Crystal	Symmetry	Case	Method	Remark	Result
C2H5 on W(110)	-	supercell area of 1.14 nm²	rev-vdW-DF2	-	work function of the adsorbate-covered surface at 8.8 per nm² 3.40 eV; average net Bader charge on each adsorbate at 8.8 nm^-2 -0.47 e
one Hf atom on free-standing monolayer 1H-MoS2 with O in place of one S of the upper face	-	where it lands from below	r2SCAN+rVV10	this method missed its lab check	signed height from the midplane of the layer, positive above -3.17 Å
Sn-doped polar orthorhombic (Pca2_1) HfO2 with Sn on 3.12% of the cation sites and uncompensated vacancies on 3.12% of the O sites	-	0 GPa, one Hf31SnO62 quasirandom supercell, spatially uniform +P to −P switching, cross-plane oxygen motion through Pbcm	r2SCAN+rVV10	not checked against measurements	energy barrier for polarization reversal 170.8 meV per formula unit; energy of the polarization-reversed state with respect to the starting state, for a fixed dopant arrangement 37.6 meV per formula unit; Ps = ΔP/2 along the c axis 69.5 μC/cm2
COH adsorbed on Cu(111)	-	-	r2SCAN+rVV10//rev-vdW-DF2	the same calculation in rev-vdW-DF2 missed its lab check	E_f [CH4(g)/H2O(g)/H2(g) reference] 2.89 eV
magnesium interstitial in amorphous Ru50Ta50	-	optimized from starting points in the largest free-volume pockets, avg. over sites	RPBE on r2SCAN geometries	the same calculation in r2SCAN missed its lab check; a learned potential made the glass; other atoms move most in some hops; single hops understate the barrier to diffusion	minimum migration energy for one hop 1.51 eV
gaseous TaH5	-	name: tantalum pentahydride	ωB97X-D3(BJ)	-	distance from the Ta centre to the nearest ligand H atom 1.754 Å; maximum centre-to-ligand Ta–H distance 1.793 Å; smallest ∠(H–Ta–H) 78 °; largest hydrogen–tantalum–hydrogen bond angle 125 °
O interstitial solute at the 77° (9 -5 -4 -3)/(-3 8 -5 -7) asymmetric GB in hcp-Ru	-	site at rank 3 of 116 in descending stability according to a machine-learned interatomic potential, solute atoms per area 1.09 nm⁻²	r2SCAN	not checked against measurements	segregation energy, E_seg = E(segregated) − E(most stable site in bulk Ru) -2.25 eV
tetragonal (P42/nmc) phase of Hf0.5Zr0.5O2 doped with Sr on 3.12% of cation sites, with 1.56% of the O sites vacant for charge compensation	-	in-plane lattice fixed to the polar phase's (111) plane at -3% biaxial strain, most stable orientation of this phase, one Zr16Hf15SrO63 special quasirandom structure	PBEsol	the same calculation in r2SCAN+rVV10 missed its lab check; the tetragonal cell is distorted, and is tetragonal only on average	mean static relative permittivity at constant strain 23.5; clamped out-of-plane static dielectric constant, with the fourfold axis tilted about 55° from the normal 21.3; smallest principal component of the clamped static dielectric tensor 18.3; intermediate principal static dielectric constant (strain-clamped) 24.5; maximum principal static dielectric constant, strain-clamped 27.5
glassy InGaZnO4	-	In atom (neighbours O at 2.04, 2.04, 2.12 and 2.15 Å; nearest metal Ga at 2.94 Å; 2.48 Å from the defect) at an O vacancy (charge +2; the missing O was bonded to 2 In and 2 Zn; nearest metals Zn at 2.0 Å, In at 2.2 Å, In at 2.5 Å, Zn at 2.6 Å and Ga at 3.1 Å)	HSE06 on r2SCAN geometries	such values missed their lab check, which had only other elements; a learned potential made the glass; includes a lasting rearrangement of the glass	nuclear quadrupole interaction constant C_Q(¹¹⁵In) -222 MHz; η (EFG) 0.83
Si	-	complex of substitutional bismuth and a nitrogen interstitial defect, charge 0, Cs symmetry, local vibrational mode: the 2nd highest of 3	r2SCAN	-	harmonic wavenumber 680 cm-1; harmonic wavenumber for a supercell of 64 lattice sites with single-k-point sampling 695 cm-1; localised-mode wavenumber in the harmonic approximation for ¹⁵N rather than ¹⁴N on the defect's N site 665 cm-1; ω_harm (²⁸Si → ³⁰Si at one Si 1.74 Å from defect N) 675 cm-1
the aqueous cleavage of the Ge-Si bond of Ge(SiH3)(OH)2-SiH3 (a cluster model of SiGe) by HF2⁻	-	1 further explicit water, etchant at 1 mol/L, associative path	ωB97M-V/SMD//B3LYP-D4	this method missed its lab check; no saddle was found, so a constrained structure stands in for it; with so few waters the separated reactants lie too high, so the etchant seems too reactive	free energy of the second transition state (Ge–Si bond breaking) relative to the isolated reactants at 25 °C 129.8 kJ/mol
bare (110) face of RuAl	-	C atom (bonded to 3 H and N; one of 4 alike) of intact adsorbed SiMe2(NMe2)2, adsorbed at an areal density of 1.00/nm²	r2SCAN ΔSCF on r2SCAN+rVV10 geometries	not checked against measurements	initial-state part of the C 1s shift (relative to C bonded to 3 H and N in gaseous SiMe2(NMe2)2, after adding the adsorbate-free surface's work function) 1.73 eV
amorphous In-Zn oxide (In:Zn = 2:1)	-	Zn atom (neighbours O at 1.81, 1.86 and 1.98 Å; nearest metal Zn at 2.86 Å; 2.28 Å from the defect) at an O vacancy (charge +2; the missing O was bonded to 1 In and 3 Zn; nearest metals Zn at 2.0 Å, Zn at 2.0 Å, Zn at 2.3 Å, In at 2.7 Å and In at 3.3 Å)	LAK ΔSCF on r2SCAN geometries	not checked against measurements; a learned potential made the glass; without the cell's charged background, about 0.2 eV higher per unit of positive charge	ΔEB(Zn 2p) with respect to the pristine-film Zn average 0.72 eV
hydroxylated β-Ga2O3(010) with 5.8 terminal and 5.8 bridging OH/nm²	-	reaction O-H* + SnI4 → O-SnI3* + HI (first ligand exchange), 1.37 nm² supercell	RPBE//r2SCAN+rVV10	r2SCAN+rVV10 missed its lab check on barriers; a higher saddle may lie on the way	energy barrier measured from an intermediate 0.67 eV; saddle-point energy relative to the separated reactants 1.47 eV; backward barrier from an intermediate 0.16 eV; overall kinetic barrier for reaction and desorption (largest cumulative climb between any state and a later one) 1.47 eV
amorphous In-Zn mixed oxide with a molar In-to-Zn ratio of 1:1	-	In atom (neighbours O at 2.07, 2.14, 2.18 and 2.25 Å; H at 1.83 Å; nearest metal Zn at 2.98 Å; 1.83 Å from the defect) at an O vacancy holding two H (charge +1; as two H on metals; the missing O was bonded to 2 In and 1 Zn; nearest metals Zn at 1.8 Å, In at 2.1 Å, In at 2.2 Å, In at 3.2 Å and In at 3.4 Å)	LAK on r2SCAN geometries	a learned potential made the glass; the structure isn't a minimum in HSE06; this form is never the stable one in HSE06	local s spin magnetization inside the PAW sphere 0.001 electrons; p-projected spin density integrated over the atomic PAW sphere 0.003 electrons; l = 2 spin population in the atom's PAW augmentation sphere 0.003 electrons
MoF6* dissociation to MoF5* + F* over Si-precovered, Si-terminated tetragonal MoSi2(112) (16.9 adatoms/nm²)	-	supercell area of 1.24 nm²	r2SCAN+rVV10//rev-vdW-DF2	the same calculation in rev-vdW-DF2 missed its lab check on clean surfaces' barriers; the layer has a lower arrangement that the search missed; the surface itself rearranges; counts from the reactant's rearranged layer; only an estimate, as no saddle converged; further bonds break past the saddle	saddle-point energy with respect to the gaseous reactant -2.81 eV
hafnium nickel silicide (Hf2Ni3Si4)	Cmce	at the r2SCAN equilibrium geometry, lattice constants ordered a < c < b	r2SCAN + Boltzmann transport with a constant relaxation time	this method missed its lab check on Hall coefficients for a constant mean free path; a component's sign depends on the scattering that is assumed; so anisotropic that a polycrystal's value can lie far from the mean	normal Hall coefficient at 295 K (low field along a, negative for n-type conduction) 14.5 ×10⁻¹⁰ m³/C; ordinary RH at 295 K (H ∥ b, low-field limit, negative if electron-like) 2.87 ×10⁻¹⁰ m³/C; ordinary Hall coefficient R0 in the low-field limit (T = 295 K, H ∥ c, negative for electrons) 1.56 ×10⁻¹⁰ m³/C; ordinary Hall coefficient R0 in the weak-field limit at 295 K, averaged over directions (negative for electron-like carriers) 6.30 ×10⁻¹⁰ m³/C
a-Si3N4 with 4.3 NH2 sites and 4.3 NH sites per nm² of surface	-	Si atom (in F3Si; bonded to 3 F, and to N of the surface) of reacted SiF4 (split into F3Si (on N) and F (on Si)), adsorbed at an areal density of 0.86/nm²	PBEsol ΔSCF on r2SCAN+rVV10 geometries	its lab check passed, but had no case like this; one small patch, and a learned potential made the glass; the surface is metastable, as it has a lower form; other products may be lower	Si 2p3/2 core-level binding energy (CLBE, from the surface's pre-adsorption vacuum level, aligned to one measured peak) 107.65 eV; ΔBE(Si 2p3/2) vs. the substrate peak 2.54 eV
gas-phase dissociative ionization e⁻ + W(NtBu)2(NMe2) → W(NtBu)(NMe2) + NtBu⁺ (rearranged) + 2 e⁻	-	-	r2SCAN-D4//ωB97X-D3(BJ)	not checked against measurements; a ground state's spin is unsure	0 K thermochemical limit for the reaction 11.63 eV
gas-phase ion-pair formation e⁻ + EtSH → CH3CH2S⁺ (rearranged) + H⁻ + e⁻	-	parent molecule: ethanethiol	B2GP-PLYP-D3(BJ)//ωB97X-D3(BJ)	not checked against measurements	0 K thermochemical limit for the reaction 10.24 eV
Br in place of one Sc atom 0.2 Å below the Al/Sc-terminated Al3Sc(111) surface	-	Br relaxes off the site	RPBE on rescaled rev-vdW-DF2 geometries	the same calculation in rev-vdW-DF2 missed its lab check on pure metals	Br-for-Sc substitutional energy with μ(Br) = E(HBr, gas) − ½E(H2, gas) and μ(Sc) = E(solid Sc) per atom 0.96 eV; seg. energy (ref. like site at depth 4.9 Å, negative favors this site) -3.93 eV
amorphous phase of In-Ga-Zn-O with 1:1:2 cation stoichiometry	-	O atom (bonded to 2 In, 1 Ga and 1 Zn; 2.93 Å from the defect) at an O vacancy holding one H (charge -1; as H on metal; the missing O was bonded to 1 In, 1 Ga and 2 Zn; nearest metals Zn at 2.1 Å, In at 2.3 Å, Zn at 2.3 Å, Ga at 2.5 Å and Ga at 3.4 Å)	HSE06 on r2SCAN geometries	such values missed their lab check; a learned potential made the glass; metals trap two of the electrons, and in HSE06 such forms are almost never as stable as charge +1; includes a lasting rearrangement of the glass	¹⁷O C_Q -4.03 MHz
wurtzite AlN with B on 8.33% of the cation sites	-	(0001) film at -2% biaxial strain, one quasi-random Al44B4N48 cell, uniform polarization reversal through the layered hexagonal structure	HSE06 on r2SCAN+rVV10 geometries	not checked against measurements	energy barrier for polarization reversal 520.3 meV per formula unit
the aqueous equilibrium [WO2(OH)2(H2O)2] + H4SiO4 ⇌ [WO2(H3SiO4)(OH)(H2O)2] + H2O	-	ligand, in any protonation state: silicate	ωB97M-V/SMD//B3LYP-D4 with 12 explicit outer waters plus a DLPNO-CCSD(T) correction found without them	not checked against measurements, and ωB97M-V/SMD's mean absolute error on binding constants is 1.8 log units	log_10 K (25 °C) 0.8
bare monoclinic HfO2(-111)	-	Cl atom (bonded to Hf of the surface) of the adsorbed product of the step SiMe3Cl → SiMe3* + Cl*, coverage 0.76 per nm²	HSE06 ΔSCF on r2SCAN+rVV10 geometries	its lab check passed, but had no case like this; the product may have lower forms	Cl 2p3/2 core-level binding energy (CLBE, from the surface's pre-adsorption vacuum level, aligned to one measured peak) 202.72 eV
wurtzite GaN with Ca on 12.5% of the cation sites and Hf on 12.5% of the cation sites	-	stress-free, one quasi-random Ga36Ca6Hf6N48 cell	r2SCAN+rVV10	-	average effective coordination number of Ga 3.9; mean interatomic distance from Ga to its bonded neighbors 1.957 Å; average effective coordination number of Hf 4.0; mean interatomic distance from Hf to its bonded neighbors 2.050 Å; average effective coordination number of Ca 4.0; mean interatomic distance from Ca to its bonded neighbors 2.273 Å
one He atom on free-standing monolayer 1T-HfS2 with one S vacancy in the upper face	-	in its physisorption well on the upper side	r2SCAN+rVV10	-	height above the sheet's mid-plane 2.93 Å; distance to the centre of the defect measured parallel to the sheet 0.01 Å; net atomic charge of He from Bader analysis -0.01 e; closest He···S contact distance between guest and sheet 3.85 Å; closest He···Hf contact distance between guest and sheet 3.93 Å; largest atomic shift in the 2D host lattice 0.00 Å
indium phosphide (InP)	-	silicon incorporated on the phosphorus sublattice, charge -1, defect conc. 1E20 cm-3, w/o free-carrier scattering	HSE06 (partly with r2SCAN force constants) + T-matrix and Boltzmann transport	the same calculation in r2SCAN missed its lab check on dopants that give free carriers; the change in the bonds probably reaches beyond the atoms calculated	average mass-only phonon-defect scattering rate at 0.5 THz 2.8e-05 ns⁻¹; average mass-only phonon-defect scattering rate at 1 THz 0.00055 ns⁻¹; average mass-only phonon-defect scattering rate at 1.5 THz 0.0044 ns⁻¹; average mass-only phonon-defect scattering rate at 2 THz 0.024 ns⁻¹; average mass-only phonon-defect scattering rate at 3 THz 0.018 ns⁻¹
wurtzite-structure AlN containing 8.33 at.% magnesium and 4.17 at.% vanadium relative to total cations	-	0 GPa, Al42Mg4V2N48 quasirandom supercell, single configuration, one polar domain	HSE06	not checked against measurements	piezoelectric tensor component e33 1.55 C/m²; piezoelectric tensor component e31 -0.57 C/m²; piezoelectric tensor component e15 -0.28 C/m²; substrate-clamped piezoelectric coefficient (e31,f) -1.08 C/m²
the transition state of the gas-phase ligand exchange IrF6 + TiCl4 → IrClF5 + TiCl3F	-	quartet path	ωB97X-D3(BJ)	-	absolute value of the imaginary frequency 89 cm-1; r_F–Ti (extra reactant–reactant bond) 2.32 Å; F-Ti MBO (additional reactant–reactant bond) 0.21; Hirshfeld group charge Q of the atoms originating from the first reactant -0.11 e; summed atomic spin populations Σρ_spin of the reactant 1 fragment 2.00
hafnium zirconium oxide (HfZrO4)	Pc	complex of fluorine incorporated on the oxygen sublattice and fluorine incorporated on the oxygen sublattice, atomically ordered alloy, global-minimum geometry for each charge state q	r2SCAN	not checked against measurements	lowest eigenvalue of the elastic dipole tensor in charge state -2, with the Fermi level at the VBM (positive for lattice expansion) -3.9 eV; second-largest principal value of the elastic dipole tensor Pij at q = -2 with the Fermi level at the valence band edge (positive sign for expansion) 8.5 eV; largest principal value of the elastic dipole tensor in charge state -2 with the Fermi level at the VBM (positive for lattice expansion) 18.7 eV
Al2O3 with an amorphous structure	-	one H2 molecule, diffusion bottleneck of a single cell, in an Al4O4 ring, centered 1.88 Å from the closest atom of the guest-free glass, closest contact d(H–O) = 1.99 Å	r2SCAN+rVV10	not checked against measurements; a learned potential made the glass	activation energy of permeability (peak of the lowest-barrier path across the glass, gas-phase reference) 2.03 eV; diffusion barrier (highest point on the lowest-barrier path through the glass, relative to the lowest-energy site) 1.86 eV; zero-point energy (ZPE) correction to the energy barrier for permeation 0.22 eV